Task: estimate the PET-OMat-S (machine-learned potential) result for Ba4Co3NiGa8 (Cm).
Answer: energy of formation -0.30 eV per atom